Computed values

Calculations on Ga4CdRh5 (space group P4/mmm) with r2SCAN, from the Fermi surface yield a mean plasma frequency of 4.61 eV.

Calculations on Cu2ThGe2 (space group I4/mmm) with DFT-PBEsol yield a volume of 17.1 Å³/atom.

Calculations on Al2Si2O7 (11-1) (space group C2/c) with DFT (r2SCAN) (remark: with the H2O split) yield an adsorption energy of H2O on a metal or metalloid ion of -1.59 eV and an adsorption energy of H2O on a metal or metalloid ion less that of NH3 of -0.10 eV.

Calculations on SnLaO (space group P4/nmm) with DFT (r2SCAN) yield a volume of 23.5 Å³/atom.

With r2SCAN+rVV10, we obtain for the (33-1) surface of Cd2ZnTe3 (space group Cc) a surface energy of 0.39 J/m2.

With r2SCAN+rVV10, we obtain for osarsite (OsAsS) a magnetic moment of 0.00 μB/atom.

Calculations on Sm2Si2O7 (samarium disilicate) (space group P21/c) with DFT (r2SCAN) yield a density of 5.89 g/cm³ and an energy above competing phases of -24 meV/atom. Experiment gives Sm2Si2O7 (P21/c) a density of 5.2 g/cm³ (monoclinic).

Calculations on ZnY4Se3 (space group I4/mmm) with DFT (r2SCAN) yield a formation energy of -1.64 eV/atom.

Calculations on Pt5Mo (space group C2/m) with DFT (r2SCAN) yield a magnetic moment of 0.00 μB/atom.

Calculations on BiLaSrBaO6 (space group P-1) with hybrid DFT (HSE06) yield a calculated least direct gap of 3.87 eV.

Calculations on HfN (space group P63/mmc) with DFT (r2SCAN) yield a density of 13.75 g/cm³, a cohesive energy of 7.49 eV/atom and a states at Fermi level of 0.099 per eV per atom. Experimentally, HfN (NaCl type, Fm-3m) has a cohesive energy of 8.03 eV per atom. Experimentally, HfN (cubic, Fm-3m) has a density of 13.9 g/cm³.

Calculations on the (10-11) surface of Sc2S (space group R-3m) with r2SCAN+rVV10 yield a work function of 3.00 eV.

Calculations on the (10-10) face of TiP (titanium phosphide) (space group P63/mmc) with DFT (r2SCAN) yield a work function of 4.42 eV.

With r2SCAN+U, we obtain for Mn3Mg2O8 (space group P63mc) a magnetic moment of 0.69 μB/atom.

With RPBE, we obtain for SrRh4Ge6 (space group I-42m) (remark: −0.10 eV and +0.29 eV on other faces) an adsorption energy of H less that of OH by RPBE of 0.40 eV.

With DFT (r2SCAN), we obtain for interstitial Zn in Y4C7 (space group P21/c) a binding energy of one added Zn atom of -2.43 eV, a voltage for one added Zn atom of -1.21 V, a volume that one added Zn atom takes up of 14.2 Å³ and a change of the cell's net moment with one Zn atom added of 0.00 μB.

Calculations on V20Si4C7P (221) (space group Cmm2) with DFT (r2SCAN) yield a surface energy of 2.87 J/m2.

With r2SCAN+D4, we obtain for WTaTe4 (space group Pmn21) a shear modulus of 21 GPa and a Young's modulus of 56 GPa.

With r2SCAN+rVV10, we obtain for W2Y2O7 (space group Cm) a bulk modulus of 203 GPa.

Calculations on ZnZr2N (space group P63/mmc) with DFT (r2SCAN) (remark: with most of the surface rearranged) yield a mean surface energy of the equilibrium shape of 1.605 J/m², a share of the equilibrium shape on its main form of face of 33 %, a flatness of the equilibrium shape of 1, an elongation of the equilibrium shape of 1.25, a sphericity of the equilibrium shape of 0.94 and a formation energy of a 5 nm particle of -0.855 eV per atom.

Calculations on AgCa3O4 (space group Pm-3m) with DFT (r2SCAN) yield a formation energy of -2.48 eV/atom.

Calculations on Zn2BeO3 (space group Imm2) with DFT (r2SCAN) yield an electronic permittivity by r2SCAN of 3.77.

With DFT (r2SCAN), we obtain for interstitial C in Ni6SiB2 (space group Immm) a binding energy of one added C atom of -2.16 eV, a volume that one added C atom takes up of 7.6 Å³ and a change of the cell's net moment with one C atom added of 0.00 μB.

With DFT (r2SCAN), we obtain for Zn3Sr2As2O2 (space group I4/mmm) a shear modulus of 47 GPa and a Young's modulus of 116 GPa.